Calculated properties

| Formula | Symmetry | System | observed | Functional | Remark | Result |
|---|---|---|---|---|---|---|
| CaZn2O3 | Immm | at 5 GPa | - | HSE | - | longest O–neighbour distance in the first coordination sphere 2.098 Å; (V − V0)/V0 -3.492 % |
| CoRh6Au | P4/mmm | - | - | HSE | not the ground state | net magnetic moment μ 0.02 μB per atom |
| Co2As | I4/mmm | - | Co2As (phase not stated): formation enthalpy -13.5 kcal/mol (298 K) | r2SCAN+rVV10 | - | E_f -0.01 eV/atom |
| ordered Mg0.5Zn0.5S0.75Te0.25 | R3m | on the lattice of Mg2Cd2S3Te | - | MACE-MPA-0+D3(BJ) (machine-learned potential) | - | G_VRH 18.43 GPa; aggregate Young's modulus Y (VRH) 45.27 GPa; elastic modulus C11 50.77 GPa; elastic modulus C12 13.87 GPa; elastic modulus C13 12.28 GPa; elastic modulus C33 74.18 GPa |